Relaxed structures from a DFT study of interstitial N at the Si core of the basal 90° Shockley partial in SiC (P63mc)

They can include metastable forms and reference structures, such as a clean host or a free molecule. Learned potentials proposed many of the starting structures, and made any amorphous part.

The defect in the dipole's cell (C448NSi448, charge +1), relaxed in r2SCAN:
897
Lattice="19.5304 -20.1947 -1.4829 17.7455 20.1947 1.5496 0 0 12.3107" pbc="T T T"
C 7.011 -2.978 -0.084
Si 5.333 -2.253 -0.097
C 19.09 -17.972 -0.003
Si 20.894 -17.347 -0.015
C 20.976 -15.453 0.003
C 15.676 -15.428 0.015
Si 17.454 -14.803 0.012
Si 22.772 -14.829 0.003
C 17.494 -12.91 0.024
C 22.811 -12.923 0.024
Si 15.733 -12.276 0.026
Si 21.038 -12.288 0.024
Si 26.386 -12.319 0.043
C 10.427 -10.415 0.027
C 15.734 -10.397 0.037
C 21.05 -10.392 0.037
C 26.397 -10.4 0.047
Si 13.962 -9.777 0.037
Si 19.271 -9.76 0.039
Si 24.618 -9.751 0.042
C 8.648 -7.949 0.003
C 13.941 -7.9 0.05
C 24.615 -7.832 0.049
Si 10.42 -7.354 0.036
C 31.812 -5.328 0.049
Si 6.934 -4.85 -0.033
C 33.72 -2.81 0.033
Si 31.944 -2.161 0.046
C 32.151 -0.263 0.048
C 25.733 -0.208 0.046
C 19.251 -7.863 0.051
C 29.972 -7.833 0.056
Si 15.697 -7.258 0.055
Si 21.023 -7.231 0.051
Si 26.399 -7.185 0.051
C 10.413 -5.506 0.059
C 15.647 -5.374 0.073
C 20.971 -5.338 0.06
C 26.387 -5.262 0.053
Si 12.14 -4.817 0.078
Si 17.395 -4.726 0.07
Si 22.739 -4.694 0.057
Si 28.184 -4.589 0.051
C 12.085 -2.933 0.122
C 17.283 -2.833 0.083
C 22.621 -2.798 0.061
C 28.182 -2.619 0.056
Si 15.484 -2.219 0.103
Si 20.791 -2.184 0.068
Si 26.224 -2.068 0.053
C 15.26 -0.334 0.128
C 20.561 -0.301 0.07
Si 18.761 0.324 0.084
Si 10.32 -2.407 0.151
Si 13.429 0.278 0.183
C 9.897 -0.574 0.448
C 8.309 -0.558 1.1
N 28.174 0.067 1.094
Si 7.89 -2.39 1.441
C 2.928 -0.319 1.432
Si 4.757 0.292 1.376
C 4.934 2.183 1.439
Si 6.775 2.766 1.441
Si 18.234 -17.335 1.537
C 23.652 -15.473 1.537
C 18.319 -15.444 1.548
Si 20.105 -14.813 1.545
Si 7.766 -7.347 1.536
C 7.779 -5.492 1.52
C 4.436 -2.875 1.454
Si 2.712 -2.214 1.464
Si 36.67 0.331 1.541
Si 26.546 0.504 1.524
Si 28.16 2.962 1.55
C 6.816 4.674 1.495
Si 10.429 10.429 1.544
C 15.8 12.306 1.539
C 21.098 12.286 1.535
Si 17.584 12.93 1.535
Si 22.87 12.89 1.535
Si 12.242 12.963 1.539
C 17.644 14.824 1.52
C 22.908 14.765 1.514
Si 14.095 15.48 1.526
Si 19.435 15.452 1.511
C 19.551 17.349 1.484
Si 17.808 17.994 1.497
Si 14.828 -14.776 1.556
C 14.852 -12.896 1.564
C 20.147 -12.914 1.561
C 25.485 -12.948 1.575
Si 13.088 -12.272 1.564
Si 18.38 -12.283 1.564
Si 23.71 -12.298 1.567
C 13.086 -10.407 1.572
C 18.387 -10.395 1.576
C 23.723 -10.391 1.578
Si 11.312 -9.803 1.567
Si 16.612 -9.765 1.578
Si 21.941 -9.756 1.578
Si 27.29 -9.755 1.589
C 11.302 -7.943 1.575
C 16.589 -7.875 1.592
C 21.928 -7.851 1.588
C 27.295 -7.825 1.591
Si 13.054 -7.296 1.59
Si 18.353 -7.242 1.592
Si 23.707 -7.212 1.589
Si 29.079 -7.184 1.595
C 13.02 -5.423 1.612
C 18.298 -5.354 1.606
C 23.668 -5.31 1.595
C 29.092 -5.249 1.597
Si 9.542 -4.916 1.599
Si 14.754 -4.752 1.616
Si 20.057 -4.713 1.603
Si 25.449 -4.652 1.591
Si 30.925 -4.681 1.59
C 14.654 -2.859 1.641
C 19.941 -2.818 1.612
C 30.993 -2.783 1.59
C 25.356 -2.748 1.593
Si 18.129 -2.201 1.623
Si 23.483 -2.155 1.598
Si 34.662 -2.191 1.565
Si 29.186 -2.121 1.645
C 17.924 -0.315 1.634
C 23.182 -0.278 1.6
C 34.855 -0.295 1.554
Si 21.397 0.341 1.608
Si 31.277 0.411 1.575
C 10.508 2.083 1.643
C 15.937 2.201 1.629
C 21.236 2.233 1.598
C 31.544 2.285 1.557
C 26.414 2.364 1.566
Si 12.302 2.767 1.637
Si 17.697 2.837 1.611
Si 22.967 2.888 1.586
Si 33.336 2.881 1.557
C 12.235 4.669 1.595
C 17.612 4.726 1.589
C 22.913 4.77 1.578
C 28.176 4.83 1.566
Si 8.624 5.283 1.558
Si 14.018 5.328 1.59
Si 19.374 5.367 1.581
Si 24.652 5.447 1.574
Si 29.939 5.441 1.566
C 8.633 7.215 1.553
C 13.99 7.236 1.571
C 19.337 7.259 1.567
C 24.637 7.311 1.569
C 29.948 7.312 1.574
Si 12.202 7.858 1.565
Si 17.556 7.879 1.567
Si 22.863 7.902 1.565
Si 28.178 7.925 1.573
C 12.205 9.772 1.551
C 17.549 9.77 1.553
C 22.854 9.771 1.555
Si 15.775 10.404 1.552
Si 21.086 10.4 1.551
Si 26.396 10.385 1.563
C 9.558 -3.087 1.662
Si 12.869 -2.26 1.669
C 12.579 -0.378 1.75
Si 16.107 0.308 1.658
C 29.413 -0.259 1.862
Si 10.705 0.185 1.886
Si 7.491 0.207 2.749
C 5.617 -0.36 2.885
Si 6.934 -4.85 3.045
C 7.011 -2.978 2.993
Si 5.332 -2.253 2.98
Si 2.069 0.32 2.979
C 7.682 2.104 2.969
C 2.234 2.212 3
Si 4.052 2.825 2.986
Si 5.927 5.33 3.035
Si 22.07 15.424 3.045
C 16.888 17.363 3.039
C 19.095 -17.971 3.072
Si 20.897 -17.346 3.061
C 20.978 -15.452 3.08
C 15.683 -15.426 3.095
Si 17.46 -14.801 3.091
Si 22.773 -14.828 3.08
C 17.495 -12.909 3.102
C 22.811 -12.923 3.101
Si 15.733 -12.276 3.104
Si 21.039 -12.287 3.102
Si 26.386 -12.319 3.121
C 10.427 -10.413 3.103
C 15.734 -10.398 3.115
C 21.051 -10.391 3.115
C 26.397 -10.401 3.125
Si 13.962 -9.778 3.114
Si 19.272 -9.76 3.117
Si 24.617 -9.752 3.12
C 8.648 -7.948 3.08
C 13.941 -7.9 3.127
C 19.252 -7.863 3.129
C 24.614 -7.835 3.127
C 29.974 -7.838 3.133
Si 10.42 -7.353 3.113
Si 15.697 -7.258 3.133
Si 21.024 -7.23 3.129
Si 26.397 -7.188 3.13
C 10.412 -5.506 3.136
C 20.974 -5.337 3.139
C 26.381 -5.266 3.134
C 31.817 -5.333 3.126
Si 17.394 -4.728 3.148
Si 22.744 -4.692 3.138
Si 28.177 -4.609 3.146
C 22.635 -2.794 3.147
C 33.732 -2.815 3.11
Si 31.962 -2.17 3.111
Si 26.23 -2.095 3.128
C 32.179 -0.269 3.086
C 25.825 -0.232 3.072
Si 34.01 0.346 3.085
Si 24.035 0.375 3.111
C 34.184 2.235 3.094
C 23.86 2.265 3.117
C 29.004 2.381 3.127
Si 9.543 2.69 3.135
Si 20.352 2.854 3.138
Si 30.758 2.948 3.108
Si 25.559 2.981 3.099
C 9.525 4.623 3.115
C 14.933 4.708 3.133
C 20.272 4.739 3.122
C 25.54 4.837 3.106
C 30.805 4.815 3.112
Si 11.318 5.292 3.126
Si 16.706 5.352 3.125
Si 22.024 5.389 3.115
Si 27.298 5.461 3.1
C 11.308 7.215 3.106
C 16.669 7.25 3.108
C 21.992 7.272 3.106
C 27.294 7.321 3.108
Si 9.528 7.859 3.092
Si 14.882 7.869 3.107
Si 20.215 7.887 3.104
Si 25.518 7.917 3.106
C 9.535 9.782 3.082
C 14.881 9.768 3.092
C 20.205 9.769 3.092
C 25.511 9.776 3.101
Si 13.104 10.408 3.088
Si 18.436 10.404 3.089
Si 23.736 10.39 3.092
C 13.127 12.32 3.078
C 18.457 12.299 3.075
C 23.739 12.262 3.078
Si 14.92 12.939 3.075
Si 20.233 12.92 3.071
C 14.974 14.839 3.064
C 20.289 14.808 3.052
Si 16.777 15.463 3.056
C 15.646 -5.375 3.151
Si 12.139 -4.817 3.155
C 12.084 -2.933 3.199
C 17.28 -2.835 3.162
C 28.163 -2.646 3.17
Si 10.32 -2.407 3.229
Si 15.483 -2.219 3.181
Si 20.8 -2.186 3.151
C 15.257 -0.335 3.207
C 20.589 -0.302 3.162
Si 18.773 0.324 3.17
C 13.244 2.169 3.187
C 18.604 2.215 3.152
Si 15.017 2.816 3.165
Si 13.427 0.277 3.261
Si 28.845 0.553 3.441
C 9.896 -0.574 3.526
C 8.309 -0.558 4.178
C 4.436 -2.874 4.531
Si 7.89 -2.39 4.518
Si 2.712 -2.214 4.541
C 2.927 -0.318 4.508
Si 4.756 0.292 4.453
Si 26.685 0.571 4.499
C 4.934 2.183 4.516
Si 6.775 2.766 4.518
Si 18.249 -17.332 4.618
C 23.653 -15.472 4.615
C 18.325 -15.441 4.627
Si 14.83 -14.778 4.635
Si 20.109 -14.811 4.623
C 14.85 -12.898 4.642
C 20.148 -12.913 4.638
Si 13.088 -12.267 4.643
Si 18.381 -12.282 4.642
Si 23.71 -12.297 4.645
Si 11.312 -9.801 4.644
Si 7.766 -7.346 4.613
C 7.779 -5.492 4.598
Si 34.673 -2.192 4.641
C 34.872 -0.294 4.62
Si 36.681 0.332 4.612
C 26.42 2.405 4.639
Si 33.364 2.884 4.641
Si 28.146 3.04 4.633
C 6.816 4.674 4.572
Si 8.624 5.283 4.636
Si 24.661 5.437 4.647
Si 29.943 5.457 4.645
C 8.633 7.215 4.63
C 13.99 7.236 4.648
C 19.336 7.259 4.644
C 24.641 7.305 4.644
Si 12.202 7.858 4.643
Si 17.555 7.879 4.644
Si 22.865 7.9 4.642
Si 28.177 7.926 4.648
C 12.206 9.771 4.629
C 17.549 9.77 4.631
C 22.855 9.77 4.633
Si 10.429 10.427 4.621
Si 15.775 10.403 4.628
Si 21.086 10.4 4.628
Si 26.396 10.386 4.639
C 15.799 12.306 4.615
C 21.099 12.285 4.613
Si 17.584 12.93 4.611
Si 22.87 12.89 4.612
Si 12.244 12.959 4.616
C 17.644 14.823 4.596
C 22.908 14.766 4.591
Si 14.1 15.477 4.603
Si 19.435 15.452 4.587
C 19.552 17.349 4.56
Si 17.809 17.993 4.571
C 18 19.89 4.554
C 25.485 -12.948 4.653
C 13.086 -10.404 4.65
C 18.387 -10.394 4.654
C 23.724 -10.391 4.656
Si 16.613 -9.764 4.656
Si 21.942 -9.755 4.656
Si 27.29 -9.756 4.667
C 11.302 -7.942 4.652
C 16.589 -7.875 4.669
C 21.93 -7.849 4.666
C 27.297 -7.826 4.668
Si 13.054 -7.296 4.667
Si 18.353 -7.243 4.67
Si 23.71 -7.211 4.667
Si 29.084 -7.192 4.673
C 13.02 -5.423 4.69
C 18.298 -5.355 4.683
C 23.674 -5.306 4.674
C 29.103 -5.262 4.674
Si 9.542 -4.916 4.676
Si 14.753 -4.752 4.694
Si 20.057 -4.714 4.68
Si 30.936 -4.688 4.666
Si 25.456 -4.646 4.677
C 9.557 -3.086 4.74
C 14.653 -2.86 4.719
C 19.94 -2.821 4.687
C 31.019 -2.785 4.663
C 25.381 -2.731 4.689
Si 12.868 -2.26 4.747
Si 18.128 -2.203 4.699
Si 23.512 -2.158 4.685
Si 29.235 -2.112 4.697
C 17.924 -0.318 4.709
C 23.292 -0.272 4.692
Si 16.107 0.308 4.734
Si 21.445 0.344 4.694
Si 31.487 0.377 4.677
C 10.508 2.083 4.721
C 15.937 2.201 4.706
C 21.256 2.232 4.676
C 31.584 2.269 4.651
Si 12.302 2.767 4.714
Si 17.697 2.837 4.688
Si 22.988 2.885 4.659
C 12.235 4.669 4.673
C 17.612 4.726 4.666
C 22.921 4.765 4.653
C 28.175 4.874 4.653
Si 14.018 5.328 4.668
Si 19.374 5.368 4.658
C 29.951 7.321 4.654
C 12.577 -0.378 4.827
C 29.723 -0.248 4.805
Si 10.704 0.185 4.963
Si 7.49 0.207 5.827
C 5.616 -0.359 5.963
C 7.682 2.104 6.047
Si 20.901 -17.345 6.141
Si 6.934 -4.85 6.122
C 7.01 -2.977 6.071
Si 5.332 -2.253 6.058
Si 2.071 0.321 6.058
C 2.236 2.212 6.077
Si 4.052 2.825 6.064
Si 5.927 5.33 6.113
Si 20.233 12.92 6.148
C 14.978 14.835 6.141
C 20.288 14.808 6.129
Si 22.07 15.424 6.122
Si 16.781 15.461 6.134
C 16.896 17.361 6.116
C 19.103 -17.971 6.154
C 20.98 -15.451 6.158
C 15.685 -15.425 6.171
Si 17.462 -14.8 6.168
Si 22.774 -14.828 6.159
C 17.496 -12.908 6.179
C 22.812 -12.922 6.179
Si 15.734 -12.275 6.183
Si 21.04 -12.286 6.18
Si 26.387 -12.319 6.199
C 10.427 -10.408 6.18
C 15.734 -10.397 6.192
C 21.051 -10.39 6.192
C 26.398 -10.401 6.203
Si 13.962 -9.776 6.192
Si 19.272 -9.76 6.195
Si 24.619 -9.751 6.198
C 8.647 -7.947 6.158
C 13.941 -7.899 6.205
C 19.252 -7.863 6.207
C 24.618 -7.832 6.205
C 29.976 -7.838 6.213
Si 10.42 -7.353 6.191
Si 15.697 -7.258 6.21
Si 21.024 -7.23 6.206
Si 26.402 -7.187 6.207
C 10.412 -5.506 6.214
C 15.646 -5.375 6.228
C 20.974 -5.337 6.215
C 26.394 -5.261 6.211
C 31.821 -5.331 6.207
Si 12.139 -4.817 6.233
Si 17.394 -4.728 6.225
Si 22.743 -4.692 6.213
Si 28.198 -4.611 6.214
C 17.279 -2.836 6.238
C 22.633 -2.796 6.215
C 33.751 -2.824 6.189
C 28.213 -2.647 6.221
Si 20.801 -2.189 6.222
Si 31.993 -2.17 6.197
Si 26.315 -2.085 6.214
C 20.594 -0.304 6.222
C 32.303 -0.277 6.196
C 26.165 -0.178 6.213
Si 18.776 0.324 6.238
Si 34.077 0.344 6.18
Si 24.139 0.411 6.213
Si 29.092 0.566 6.248
C 18.607 2.215 6.225
C 34.209 2.237 6.177
C 23.879 2.274 6.203
C 28.967 2.371 6.193
Si 9.542 2.69 6.213
Si 15.017 2.816 6.242
Si 20.354 2.855 6.21
Si 30.778 2.946 6.187
Si 25.575 2.978 6.194
C 9.525 4.623 6.192
C 14.933 4.708 6.211
C 20.273 4.74 6.196
C 25.546 4.837 6.188
C 30.797 4.809 6.187
Si 11.318 5.292 6.203
Si 16.706 5.352 6.202
Si 22.024 5.388 6.189
Si 27.293 5.483 6.184
C 11.309 7.215 6.184
C 16.67 7.25 6.186
C 21.992 7.272 6.181
C 27.291 7.337 6.187
Si 9.529 7.859 6.17
Si 14.883 7.868 6.184
Si 20.215 7.887 6.18
Si 25.515 7.924 6.181
C 9.536 9.782 6.16
C 14.882 9.768 6.17
C 20.205 9.769 6.169
C 25.509 9.781 6.178
Si 13.105 10.407 6.167
Si 18.436 10.404 6.167
Si 23.735 10.392 6.17
C 13.128 12.319 6.157
C 18.456 12.299 6.152
C 23.738 12.263 6.155
Si 14.921 12.937 6.153
C 12.084 -2.933 6.277
Si 10.32 -2.407 6.307
Si 15.482 -2.22 6.258
C 15.256 -0.335 6.283
Si 13.427 0.277 6.338
C 13.244 2.169 6.264
C 9.896 -0.574 6.603
C 8.308 -0.558 7.256
Si 4.756 0.293 7.532
C 4.435 -2.874 7.61
Si 7.89 -2.39 7.596
Si 2.712 -2.214 7.62
C 2.925 -0.318 7.588
C 4.933 2.183 7.594
Si 6.775 2.766 7.596
C 19.554 17.349 7.639
Si 17.812 17.993 7.65
C 18.002 19.89 7.633
Si 18.245 -17.333 7.696
C 23.653 -15.472 7.693
C 18.324 -15.442 7.704
Si 14.83 -14.774 7.712
Si 20.108 -14.812 7.701
C 14.853 -12.894 7.719
C 20.148 -12.913 7.716
C 25.485 -12.948 7.731
Si 13.089 -12.265 7.72
Si 18.381 -12.282 7.72
Si 23.71 -12.297 7.723
C 13.086 -10.403 7.728
C 18.387 -10.394 7.731
C 23.724 -10.39 7.734
Si 11.311 -9.801 7.724
Si 16.612 -9.764 7.734
Si 21.942 -9.755 7.734
Si 27.291 -9.755 7.745
C 11.301 -7.942 7.731
C 16.589 -7.875 7.747
C 21.931 -7.848 7.743
C 27.298 -7.824 7.747
Si 7.765 -7.346 7.691
Si 13.054 -7.296 7.745
Si 18.353 -7.243 7.748
Si 23.71 -7.209 7.744
C 7.779 -5.492 7.676
C 23.675 -5.304 7.749
Si 30.937 -4.681 7.746
Si 25.457 -4.642 7.746
C 31.019 -2.776 7.739
C 25.382 -2.725 7.74
Si 23.509 -2.155 7.745
Si 34.681 -2.193 7.724
Si 29.235 -2.094 7.745
C 23.278 -0.271 7.729
C 34.899 -0.297 7.721
C 29.699 -0.224 7.719
Si 21.439 0.345 7.745
Si 36.694 0.331 7.702
Si 31.492 0.38 7.724
C 21.249 2.233 7.746
C 31.587 2.271 7.72
Si 22.978 2.888 7.74
Si 33.369 2.885 7.717
Si 28.143 3.045 7.743
C 6.816 4.674 7.65
C 17.613 4.726 7.742
C 22.916 4.768 7.727
C 28.171 4.882 7.719
Si 8.624 5.283 7.714
Si 14.018 5.328 7.745
Si 19.375 5.367 7.734
Si 24.652 5.451 7.719
Si 29.941 5.46 7.728
C 8.634 7.215 7.708
C 13.991 7.236 7.726
C 19.337 7.259 7.721
C 24.637 7.315 7.718
C 29.95 7.324 7.73
Si 12.203 7.857 7.721
Si 17.556 7.879 7.722
Si 22.862 7.904 7.718
Si 28.176 7.935 7.725
C 12.207 9.771 7.707
C 17.549 9.77 7.708
C 22.853 9.773 7.71
Si 10.43 10.427 7.7
Si 15.775 10.403 7.706
Si 21.085 10.401 7.705
Si 26.394 10.388 7.717
C 15.8 12.306 7.694
C 21.098 12.286 7.69
Si 17.584 12.929 7.689
Si 22.869 12.891 7.69
Si 12.246 12.959 7.695
C 17.645 14.822 7.674
C 22.907 14.767 7.669
Si 14.109 15.472 7.682
Si 19.436 15.452 7.665
Si 29.085 -7.188 7.752
C 13.02 -5.423 7.768
C 18.298 -5.355 7.76
C 29.103 -5.253 7.753
Si 9.542 -4.916 7.754
Si 14.753 -4.752 7.771
Si 20.057 -4.714 7.756
C 9.557 -3.086 7.818
C 14.653 -2.86 7.797
C 19.939 -2.82 7.76
Si 12.868 -2.26 7.824
Si 18.128 -2.202 7.774
C 17.924 -0.317 7.779
Si 16.107 0.308 7.808
C 10.508 2.083 7.799
C 15.937 2.201 7.782
C 26.418 2.408 7.755
Si 12.302 2.767 7.792
Si 17.698 2.838 7.763
C 12.235 4.669 7.75
C 12.577 -0.378 7.905
Si 26.674 0.574 7.934
Si 10.704 0.185 8.041
Si 7.49 0.207 8.905
C 5.616 -0.359 9.041
C 7.011 -2.978 9.149
Si 5.332 -2.253 9.136
Si 2.071 0.321 9.142
Si 28.814 0.555 9.13
C 7.682 2.104 9.124
Si 4.052 2.825 9.143
C 19.093 -17.972 9.234
Si 20.896 -17.347 9.22
C 20.978 -15.453 9.236
C 15.682 -15.427 9.247
Si 17.458 -14.802 9.245
Si 22.772 -14.828 9.236
C 8.647 -7.947 9.236
Si 6.934 -4.85 9.2
C 2.236 2.212 9.158
Si 5.927 5.33 9.191
Si 9.529 7.859 9.248
C 9.536 9.782 9.239
C 14.882 9.768 9.248
C 20.205 9.77 9.247
Si 13.105 10.408 9.245
Si 18.436 10.404 9.245
Si 23.733 10.393 9.247
C 13.129 12.32 9.236
C 18.456 12.299 9.231
C 23.737 12.264 9.233
Si 14.922 12.936 9.232
Si 20.233 12.92 9.226
C 14.98 14.833 9.222
C 20.288 14.809 9.208
Si 22.07 15.424 9.201
Si 16.783 15.46 9.213
C 16.901 17.358 9.197
C 17.495 -12.909 9.256
C 22.811 -12.923 9.257
Si 15.734 -12.275 9.26
Si 21.039 -12.287 9.257
Si 26.386 -12.319 9.277
C 10.426 -10.412 9.26
C 15.734 -10.397 9.27
C 21.051 -10.391 9.27
C 26.397 -10.4 9.28
Si 13.961 -9.777 9.271
Si 19.272 -9.76 9.273
Si 24.618 -9.751 9.275
C 13.941 -7.9 9.283
C 19.252 -7.863 9.284
C 24.616 -7.831 9.282
C 29.976 -7.837 9.291
Si 10.42 -7.354 9.269
Si 15.697 -7.258 9.288
Si 21.024 -7.23 9.284
Si 26.4 -7.183 9.284
C 10.412 -5.506 9.292
C 15.646 -5.375 9.306
C 20.974 -5.336 9.292
C 26.386 -5.257 9.287
C 31.819 -5.328 9.285
Si 12.139 -4.818 9.311
Si 17.394 -4.727 9.303
Si 22.743 -4.691 9.288
Si 28.183 -4.592 9.286
C 17.28 -2.835 9.315
C 22.633 -2.792 9.284
C 33.743 -2.82 9.266
C 28.176 -2.605 9.281
Si 15.483 -2.219 9.335
Si 20.799 -2.185 9.295
Si 31.98 -2.168 9.277
Si 26.223 -2.077 9.303
C 20.586 -0.3 9.286
C 32.257 -0.276 9.267
C 25.788 -0.221 9.343
Si 18.771 0.324 9.308
Si 34.051 0.345 9.256
Si 24.013 0.379 9.306
C 13.244 2.169 9.341
C 18.603 2.216 9.301
C 34.204 2.236 9.253
C 23.844 2.271 9.281
C 28.998 2.409 9.251
Si 9.543 2.69 9.291
Si 15.017 2.816 9.319
Si 20.35 2.855 9.287
Si 30.762 2.949 9.261
Si 25.527 3.016 9.27
C 9.525 4.623 9.27
C 14.934 4.708 9.288
C 20.272 4.74 9.273
C 30.806 4.819 9.26
C 25.528 4.865 9.258
Si 11.318 5.292 9.281
Si 16.707 5.352 9.279
Si 22.024 5.39 9.267
Si 27.283 5.496 9.255
C 11.309 7.215 9.261
C 16.67 7.25 9.263
C 21.993 7.274 9.259
C 27.288 7.346 9.26
Si 14.883 7.868 9.262
Si 20.216 7.887 9.258
Si 25.511 7.926 9.259
C 25.507 9.782 9.256
C 12.084 -2.933 9.355
Si 10.32 -2.407 9.384
C 15.257 -0.335 9.359
Si 13.428 0.277 9.415
C 9.896 -0.574 9.681
C 8.309 -0.558 10.333
Si 4.757 0.292 10.611
C 4.436 -2.874 10.688
Si 7.89 -2.39 10.674
Si 2.713 -2.214 10.699
C 2.928 -0.318 10.668
C 29.626 -0.22 10.679
C 4.934 2.183 10.673
Si 6.775 2.766 10.674
C 6.816 4.674 10.728
C 22.907 14.766 10.747
Si 19.435 15.452 10.744
C 19.553 17.349 10.719
Si 17.811 17.993 10.732
C 18.002 19.89 10.723
Si 18.232 -17.336 10.774
C 23.652 -15.473 10.771
C 18.319 -15.444 10.782
Si 14.825 -14.776 10.787
Si 20.104 -14.814 10.779
C 14.852 -12.895 10.797
C 20.147 -12.915 10.793
C 25.485 -12.948 10.809
Si 13.088 -12.27 10.799
Si 18.38 -12.283 10.797
Si 23.71 -12.297 10.8
C 13.085 -10.406 10.807
C 18.387 -10.395 10.809
C 23.724 -10.391 10.811
Si 11.311 -9.803 10.802
Si 16.612 -9.764 10.812
Si 21.941 -9.756 10.811
Si 27.29 -9.754 10.822
C 11.302 -7.943 10.809
C 16.589 -7.875 10.824
C 21.929 -7.85 10.821
C 27.296 -7.824 10.823
Si 7.766 -7.347 10.769
Si 13.054 -7.296 10.823
Si 18.353 -7.242 10.825
Si 23.707 -7.211 10.822
Si 29.081 -7.183 10.826
C 7.779 -5.492 10.753
C 13.02 -5.423 10.846
C 18.298 -5.354 10.838
C 23.668 -5.309 10.827
C 29.095 -5.248 10.823
Si 9.542 -4.916 10.832
Si 14.754 -4.752 10.849
Si 20.057 -4.712 10.833
Si 30.926 -4.675 10.821
Si 25.448 -4.65 10.829
C 19.941 -2.818 10.837
C 30.998 -2.772 10.813
C 25.351 -2.749 10.831
Si 23.481 -2.153 10.831
Si 34.665 -2.191 10.804
Si 29.208 -2.075 10.812
C 23.175 -0.275 10.828
C 34.858 -0.294 10.806
Si 21.393 0.342 10.836
Si 36.673 0.332 10.783
Si 31.4 0.38 10.781
C 21.234 2.234 10.829
C 31.58 2.268 10.787
C 26.371 2.463 10.799
Si 17.697 2.837 10.841
Si 22.965 2.89 10.821
Si 33.355 2.881 10.791
Si 28.123 3.077 10.763
C 12.235 4.669 10.828
C 17.612 4.726 10.82
C 22.913 4.771 10.809
C 28.162 4.904 10.784
Si 8.624 5.283 10.792
Si 14.019 5.328 10.823
Si 19.374 5.367 10.812
Si 24.652 5.449 10.807
Si 29.941 5.463 10.798
C 8.633 7.215 10.786
C 13.991 7.235 10.804
C 19.337 7.259 10.799
C 24.638 7.314 10.801
C 29.95 7.327 10.806
Si 12.203 7.858 10.799
Si 17.556 7.879 10.799
Si 22.863 7.903 10.798
Si 28.175 7.928 10.806
C 12.206 9.771 10.785
C 17.549 9.77 10.786
C 22.853 9.772 10.788
Si 10.43 10.428 10.778
Si 15.775 10.403 10.785
Si 21.085 10.401 10.784
Si 26.394 10.387 10.796
C 15.8 12.306 10.773
C 21.098 12.286 10.768
Si 17.584 12.93 10.768
Si 22.87 12.891 10.768
Si 12.245 12.962 10.774
C 17.645 14.823 10.754
Si 14.105 15.475 10.76
C 9.558 -3.086 10.895
C 14.654 -2.859 10.875
Si 12.869 -2.26 10.902
Si 18.128 -2.2 10.851
C 17.924 -0.315 10.856
Si 16.107 0.309 10.885
Si 26.494 0.606 10.864
C 10.508 2.083 10.876
C 15.936 2.201 10.86
Si 12.303 2.767 10.869
C 12.579 -0.378 10.983
Si 10.705 0.185 11.119
Si 28.576 0.662 11.853
Si 7.491 0.207 11.983
C 5.618 -0.36 12.119
Si 2.068 0.32 12.216
C 7.683 2.104 12.202
C 2.234 2.212 12.235
Si 4.052 2.825 12.221
Si 33.991 0.347 12.343
C 34.183 2.235 12.333
C 28.983 2.418 12.263
Si 30.746 2.945 12.311
C 9.525 4.623 12.348
C 30.801 4.816 12.332
Si 5.927 5.33 12.269
Si 22.021 5.39 12.348
Si 27.293 5.468 12.346
C 11.308 7.215 12.339
C 16.67 7.25 12.341
C 21.992 7.274 12.338
C 27.292 7.328 12.347
Si 9.528 7.859 12.325
Si 14.883 7.868 12.34
Si 20.215 7.887 12.337
Si 25.516 7.92 12.341
C 9.535 9.782 12.316
C 14.882 9.768 12.326
C 20.205 9.77 12.325
C 25.509 9.778 12.335
Si 13.105 10.408 12.322
Si 18.436 10.404 12.323
Si 23.735 10.391 12.326
C 13.128 12.321 12.313
C 18.457 12.299 12.309
C 23.738 12.263 12.311
Si 14.92 12.939 12.311
Si 20.233 12.92 12.304
C 14.976 14.837 12.301
C 20.289 14.808 12.286
Si 22.07 15.424 12.279
Si 16.779 15.463 12.291
C 16.891 17.362 12.275
Si 23.974 0.381 12.365
C 13.245 2.169 12.419
C 18.598 2.216 12.382
C 23.839 2.274 12.36
Si 9.543 2.69 12.369
Si 15.018 2.816 12.397
Si 20.344 2.856 12.369
Si 25.537 2.996 12.354
C 14.934 4.708 12.366
C 20.27 4.741 12.354
C 25.532 4.85 12.351
Si 11.318 5.292 12.359
Si 16.707 5.352 12.358
C 17.998 19.89 13.795
